intermetallic Cu5Au5Zn2 (C2/m); r2SCAN; ρλ product along the least favorable axis: 12.4 ×10⁻¹⁶ Ω m²
manganese rhodium arsenide MnRhAs2 (P-3m1); r2SCAN; ρλ product along the least favorable axis: 17.8 ×10⁻¹⁶ Ω m²; current spin polarisation P: 55 %
intermetallic Ba2AgGa (P21/m); r2SCAN; ρλ product along the least favorable axis: 190 ×10⁻¹⁶ Ω m²
intermetallic MgIn4Ga (Pmmm); r2SCAN; ρλ product along the least favorable axis: 12.3 ×10⁻¹⁶ Ω m²
zinc gold telluride ZnAuTe2 (I-42d); r2SCAN+rVV10; ρλ product along the least favorable axis: 20.4 ×10⁻¹⁶ Ω m²
intermetallic V2Pt9Zn (P4/mmm); r2SCAN; ρλ product along the least favorable axis: 23.6 ×10⁻¹⁶ Ω m²
lanthanum platinum germanide La2Pt5Ge (Cm); r2SCAN; ρλ product along the least favorable axis: 35.3 ×10⁻¹⁶ Ω m²
intermetallic Sc6Pt2Ga (Immm); r2SCAN; ρλ product along the least favorable axis: 42.6 ×10⁻¹⁶ Ω m²